Calculated properties

1. Au4In9La11 [Cmmm, #65]: DFT-r2SCAN mean Bader charge (La) 1.30 e, mean Bader charge (Au) -1.47 e, mean Bader charge (In) -0.94 e
2. Ag2F2O6Se2Zr [Cmce, #64]: DFT-r2SCAN mean Bader charge (Ag) 0.71 e, mean Bader charge (Zr) 2.81 e, mean Bader charge (Se) 2.08 e, mean Bader charge (O) -1.14 e, mean Bader charge (F) -0.77 e
3. TaTe6V2 [C2/m, #12]: r2SCAN+rVV10 mean Bader charge (Ta) 1.39 e, mean Bader charge (V) 1.14 e, mean Bader charge (Te) -0.61 e
4. La2P3Y [P-3m1, #164]: r2SCAN+rVV10 mean Bader charge (La) 1.70 e, mean Bader charge (Y) 1.87 e, mean Bader charge (P) -1.76 e